Computed values

* Al2PAs (space group Pmn21), (110) surface, 3.4 Å film: HSE06@PBE theoretical minimum direct band gap 3.480 eV
* trigonal MoCrC2(10-10) (space group P-3m1, No. 164), thickness t = 9.7 Å: DFT-PBEsol (remark: doubtful) electronic density of states near the Fermi level (within about 0.2 eV) 0.536 states/eV per atom
* MgZrN2 (space group R-3m), (11-20) surface, 6.4 Å film: hybrid DFT (HSE06) theoretical minimum direct band gap 2.632 eV
* trigonal lanthanum yttrium oxide(11-20) (space group P3m1, No. 156), thickness t = 3.8 Å: HSE06@PBE valence band maximum below the vacuum level 5.53 eV
* tetragonal aluminum antimonide(100) (space group I-4m2, No. 119), thickness t = 21.7 Å: DFT-PBEsol surface energy σ 0.53 J/m²
* B20 nickel monosilicide(001), thickness t = 6.7 Å: DFT-PBEsol workfunction 4.67 eV [observed: NiSi (Pnma): work function = 4.82 eV]
* zinc-blende aluminum arsenide(110) (space group F-43m, No. 216), thickness t = 8.1 Å: DFT-PBE valence band maximum below the vacuum level 5.35 eV [observed: AlAs (F-43m): ionisation energy = 6 eV]
* K2Au3, slab model of the (100) surface, thickness ≈ 7 Å, Ag substituted for the outermost Au: r2SCAN+D4 (remark: doubtful) electronic density of states near the Fermi level (within about 0.2 eV) 0.285 states/eV per atom